DFT results

Formula; System; Theory; Remark; IR intensity per cell from the dynamic dipole normal to the surface [km/mol]
OH-terminated α-cristobalite SiO2(101) with 4.9 single Si-OH groups per nm²; "band of the O-H stretch of hydrogen-bonded OH bonded to Si (the lower in wavenumber of 2 such; one mode per cell) at the reacting site after the step O-SiH2I* + H2O → O-SiH2(OH)* + HI (earlier: SiH2I2 binds at O-H and loses I as HI), cell area 1.6 nm²"; rev-vdW-DF2; "not checked against measurements; the product may have lower forms"; 170
Si(100)-(2×1) with coadsorbed NH2 and H (one pair per dimer, all NH2 along one edge of the dimer row); band of the bend of SiH bonded to three Si (2 modes per cell) at the reacting site before the step N-H* + SiMe3(NMe2) → N-SiMe3* + HNMe2, cell area 1.2 nm²; DFT-PBEsol; not checked against measurements; 0.3